{"compound": "tetragonal Ag2SbO4", "space_group": "P4122, no. 91", "method": "DFT (r2SCAN)", "average Bader volume of Ag [Å^3]": 18.6, "average Bader volume of Sb [Å^3]": 9.2, "average Bader volume of O [Å^3]": 13.0}
{"compound": "KLiTiTe3", "space_group": "P21/m", "method": "r²SCAN+rVV10", "average Bader volume of K [Å^3]": 22.2, "average Bader volume of Li [Å^3]": 3.7, "average Bader volume of Ti [Å^3]": 11.3, "average Bader volume of Te [Å^3]": 45.3}
{"compound": "monoclinic K2In2SnO6", "space_group": "C2/m, no. 12", "method": "DFT (r2SCAN)", "average Bader volume of K [Å^3]": 19.1, "average Bader volume of In [Å^3]": 12.2, "average Bader volume of Sn [Å^3]": 10.4, "average Bader volume of O [Å^3]": 15.5}
{"compound": "orthorhombic Y2Pd3", "space_group": "Cmce, no. 64", "method": "DFT (r2SCAN)", "average Bader volume of Y [Å^3]": 16.1, "average Bader volume of Pd [Å^3]": 23.7}